Computed values

Task: estimate the r2SCAN+U result for CrMoO4 (P-42_1m, No. 113).
Answer: OER overpotential 0.31 V, ΔG(OH* → O*) 1.54 eV, OH adsorption free energy 0.72 eV and absolute deviation of the OH* → O* reaction free energy from 1.6 eV 0.06 eV

Q: What does r2SCAN+U give for orthorhombic CrVO4 (Cmcm, No. 63) (face: (0 1 0))?
A: The OER overpotential is 1.66 V, the ΔG(OH* → O*) is 0.91 eV and the OH adsorption free energy is 0.54 eV.

Task: estimate the r2SCAN+U result for CrTaMo2O10 (P2_1/m, No. 11).
Answer: OER overpotential 0.26 V, ΔG(OH* → O*) 1.28 eV and OH adsorption free energy 1.49 eV

Q: What does r2SCAN+U give for NiMnSn2O6 (R-3, No. 148)?
A: The OER overpotential is 0.58 V, the ΔG(OH* → O*) is 1.81 eV and the OH adsorption free energy is 0.92 eV.

Task: estimate the r²SCAN result for Ba6MgNi2W3O18 (I4/mmm) (face: (0 0 1)).
Answer: OER overpotential 0.82 V, ΔG(OH* → O*) 2.05 eV and OH adsorption free energy 0.40 eV

Task: estimate the r²SCAN result for ferberite (FeWO4) (P2/c, No. 13).
Answer: OER overpotential 0.58 V, ΔG(OH* → O*) 1.81 eV, OH adsorption free energy 0.28 eV and absolute deviation of the OH* → O* reaction free energy from 1.6 eV 0.21 eV

Task: estimate the r2SCAN+U result for Fe3(BO3)2 (Pnnm, No. 58).
Answer: OER overpotential 1.50 V, ΔG(OH* → O*) 0.69 eV, OH adsorption free energy 0.35 eV and absolute deviation of the OH* → O* reaction free energy from 1.6 eV 0.91 eV

Task: estimate the r2SCAN+U result for MgNiCrO4 (P4_122, No. 91).
Answer: OER overpotential 0.69 V, ΔG(OH* → O*) 1.08 eV, OH adsorption free energy 1.14 eV and absolute deviation of the OH* → O* reaction free energy from 1.6 eV 0.52 eV

Q: What does r2SCAN+U give for rock-salt MnO?
A: The OER overpotential is 0.79 V, the ΔG(OH* → O*) is 2.02 eV, the OH adsorption free energy is 0.83 eV and the absolute deviation of the OH* → O* reaction free energy from 1.6 eV is 0.42 eV.

Q: What does r2SCAN+U give for NiCr2O4 (Imma, No. 74)?
A: The OER overpotential is 0.91 V, the ΔG(OH* → O*) is 0.95 eV and the OH adsorption free energy is 0.58 eV.

Q: What does r2SCAN+U give for Mo2O5 (C2/m, No. 12)?
A: The OER overpotential is 1.59 V, the ΔG(OH* → O*) is 0.55 eV, the OH adsorption free energy is 0.72 eV and the absolute deviation of the OH* → O* reaction free energy from 1.6 eV is 1.05 eV.

Q: What does r²SCAN give for double perovskite LiLa2RuO6?
A: The OER overpotential is 0.70 V, the ΔG(OH* → O*) is 1.36 eV and the OH adsorption free energy is 0.14 eV.

Task: estimate the r2SCAN+U result for tetragonal spinel FeCr2O4.
Answer: OER overpotential 0.86 V, ΔG(OH* → O*) 1.38 eV and OH adsorption free energy -0.05 eV

Task: estimate the r2SCAN+U with 4 eV on Fe result for Fe2GeO4 (Fd-3m) (u: Fe 4).
Answer: OER overpotential 0.54 V, ΔG(OH* → O*) 1.77 eV and OH adsorption free energy 0.61 eV

Task: estimate the r²SCAN result for NiCoO2 (R-3m, No. 166).
Answer: OER overpotential 0.40 V, ΔG(OH* → O*) 1.38 eV and OH adsorption free energy 0.88 eV

Q: What does r2SCAN+U give for murdochite-type Ni6MnO8 (Fm-3m)?
A: The OER overpotential is 0.79 V, the ΔG(OH* → O*) is 2.02 eV and the OH adsorption free energy is 2.00 eV.

Q: What does r2SCAN+U give for NiO (Fm-3m)?
A: The OER overpotential is 0.75 V, the ΔG(OH* → O*) is 1.98 eV, the OH adsorption free energy is 1.96 eV and the absolute deviation of the OH* → O* reaction free energy from 1.6 eV is 0.38 eV.

Task: estimate the r2SCAN+U result for norbergite-type Fe3BO6.
Answer: OER overpotential 1.04 V, ΔG(OH* → O*) 2.27 eV, OH adsorption free energy 1.47 eV and absolute deviation of the OH* → O* reaction free energy from 1.6 eV 0.67 eV

Q: What does r²SCAN give for MnWO4 (P2/c, No. 13)?
A: The OER overpotential is 0.59 V, the ΔG(OH* → O*) is 1.82 eV, the OH adsorption free energy is 0.78 eV and the absolute deviation of the OH* → O* reaction free energy from 1.6 eV is 0.22 eV.

Task: estimate the r²SCAN result for Sr2InRuO6 (P2_1/c, No. 14).
Answer: OER overpotential 0.69 V, ΔG(OH* → O*) 1.56 eV, OH adsorption free energy 0.26 eV and absolute deviation of the OH* → O* reaction free energy from 1.6 eV 0.04 eV

Q: What does r²SCAN give for Mn2(TeO3)3 (P212121)?
A: The OER overpotential is 1.08 V, the ΔG(OH* → O*) is 1.05 eV, the OH adsorption free energy is 0.91 eV and the absolute deviation of the OH* → O* reaction free energy from 1.6 eV is 0.55 eV.

Q: What does r2SCAN+U with 2 eV on V give for Ge7V3O20 (Cmmm, No. 65) (u: V 2)?
A: The OER overpotential is 0.55 V, the ΔG(OH* → O*) is 1.78 eV and the OH adsorption free energy is 0.63 eV.

Q: What does r2SCAN+U with 0 eV on Mn give for NiMnO2 (R-3m, No. 166) (u: Mn 0)?
A: The OER overpotential is 0.40 V, the ΔG(OH* → O*) is 1.63 eV and the OH adsorption free energy is 0.54 eV.

Q: What does r²SCAN give for MnAsO4 (P2_1/c, No. 14)?
A: The OER overpotential is 0.77 V, the ΔG(OH* → O*) is 2.00 eV, the OH adsorption free energy is 1.26 eV and the absolute deviation of the OH* → O* reaction free energy from 1.6 eV is 0.40 eV.